DFT results

compound & system & method & remark & result \\
\hline
silanol-terminated SiO$_{2}$(101) in the α-cristobalite structure, α$_{OH}$ = 4.9 OH/nm² (single silanols only) & reaction O-H* + ZrCl4 → O-ZrCl3* + HCl (first ligand exchange), A = 1.63 nm² per surface cell & transition-state theory on r2SCAN+rVV10 & this method missed its lab check on barriers; a lower path may exist; the saddle may be that of another motion & log10 of the rate constant of crossing the barrier in s⁻¹ (from the adsorbed state, 100 °C) 5.8; log10 of the rate constant of crossing the barrier in s⁻¹ (from the adsorbed state, 200 °C) 7.5; log10 of the rate constant of crossing the barrier in s⁻¹ (from the adsorbed state, 300 °C) 8.6; log10 of the rate constant of crossing the barrier in s⁻¹ (from the adsorbed state, 400 °C) 9.4 \\
hydroxylated wz-ZnO(0001) with 5.6 bridging OH per nm² & reaction O-H* + Sn(iPr)(NMe2)3 → O-Sn(iPr)(NMe2)2* + HNMe2 (first ligand exchange), A = 1.08 nm² per surface cell & transition-state theory on r2SCAN+rVV10 & this method missed its lab check on barriers; the polar slab has an unscreened field; the products lie above the transition state & log10 of the rate constant of crossing the barrier in s⁻¹ (from the adsorbed state, 100 °C) 11.3; log10 of the rate constant of crossing the barrier in s⁻¹ (from the adsorbed state, 200 °C) 11.7; log10 of the rate constant of crossing the barrier in s⁻¹ (from the adsorbed state, 300 °C) 11.9; log10 of the rate constant of crossing the barrier in s⁻¹ (from the adsorbed state, 400 °C) 12.1 \\
Ru(0001) with a terrace Cl coverage of 6.0 nm⁻² & etch step *RuO2Cl + *Cl → RuO2Cl2(g) (the Ru is an adatom, and takes Cl from the terrace), surface area of 1.01 nm² per cell & transition-state theory on RPBE//r2SCAN+rVV10 & not checked against measurements; its electronic state is in doubt; the products lie above the transition state; the saddle may be that of another motion & log10 of the rate constant of crossing the barrier in s⁻¹ (25 °C) 11.8; log10 of the rate constant of crossing the barrier in s⁻¹ (250 °C) 12.0; log10 of the rate constant of crossing the barrier in s⁻¹ (600 °C) 12.2 \\
otherwise bare Ge(001)-(2×1) & reaction BH* → B* + H* (decomposition of an adsorbed fragment; the group's H moves to a surface Ge atom that is bonded to its site) bridging neighbouring atoms of two dimers in one row (Ge and Ge), A = 2.56 nm² per surface cell & transition-state theory on rev-vdW-DF2//r2SCAN+rVV10 & r2SCAN+rVV10 missed its lab check on barriers; a higher saddle may lie on the way; other bonds change too; the surface rearranged as it relaxed & log10 of the rate constant of crossing the barrier in s⁻¹ (300 °C) -2.3; log10 of the rate constant of crossing the barrier in s⁻¹ (400 °C) 0.1; log10 of the rate constant of crossing the barrier in s⁻¹ (500 °C) 1.8 \\